Computed values

Compound, Space group, Case, Theory, Remark, Electron band mass [mₑ], measured
BaAg2GeS4, I-42m, +1% biaxial strain in the (001) plane, DFT (PBEsol), -, 0.20, -
monoclinic Ge4STeSe2, Pm, -, rVV10, -, 0.24, -
orthorhombic Hf3SnO8, Amm2, -, GLLB-SC, -, 0.58, -
monoclinic PbGeBr4, C2/m, -, DFT (PBE), doubtful, 0.38, -
Y6ScInN8, C2/m, -, DFT-LDA, -, 0.26, -
pyrargyrite (Ag3SbS3), R3c, at 0.5 GPa, DFT (PBEsol), -, 0.40, -
tetragonal SiO2, I-4m2, +1.5% biaxial strain in the (100) plane, DFT (PBEsol), -, 0.63, "SiO2 (amorphous): electron mass 0.5 m_e (film, tunnelling effective mass, thermally grown thin oxide, Fowler-Nordheim tunnelling)"
tetragonal YScInN3, I4mm, +1% biaxial strain in the (100) plane, GLLB-SC, -, 0.23, -